First-principles data

Within r2SCAN+rVV10, methoxo(methyl)bis(methylcyclopentadienyl)hafnium adsorbed on methylated a-SiO2 representing SiOCH, with surface densities of 2.8 nm⁻² for Si-CH3 and 1.4 nm⁻² for OH (1.45 nm² cell) (remark: one patch of a glass that a learned potential made; the slab may have a lower form) is found to have a nearest-neighbour distance from the molecule's O to surface H of 1.61 Å, a maximum Hf-O bond elongation upon adsorption of 4 % and an adsorbate net charge from Bader analysis of 0.05 e. Within r2SCAN+rVV10, MoO2Cl2 adsorbed on a full inhibitor layer of bis(dimethylamino)dimethylsilane (bound by SiMe2(NMe2)2 + H* → SiC4H12N* + C2H7N; 2.0 per nm²), less one molecule per cell, on β-Si3N4(0001) with 6.0 OH/nm² and 6.0 NH/nm² (1.50 nm² cell) (remark: the slab has a lower form) is found to have a nearest-neighbour distance from the molecule's O to surface H of 1.81 Å, a nearest-neighbour distance from the molecule's Mo to surface O of 2.22 Å, a height of the precursor Mo atom above the topmost heavy atom of the undisturbed layer of -0.7 Å and an adsorbate net charge from Bader analysis of -0.11 e. Within r2SCAN+rVV10, MoO2Cl2 adsorbed on a full inhibitor layer of dichlorodimethylsilane (bound by SiMe2Cl2 + H* → SiC2H6Cl* + HCl; 3.6 per nm²), less one molecule per cell, on amorphous Al2O3 surface with an OH density of 7.2 nm⁻² (1.11 nm² cell) (remark: one patch of a glass that a learned potential made; the slab has a lower form) is found to have a nearest-neighbour distance from the molecule's O to surface H of 1.88 Å, a height of the precursor Mo atom above the topmost heavy atom of the undisturbed layer of -1.0 Å and an adsorbate net charge from Bader analysis of -0.03 e.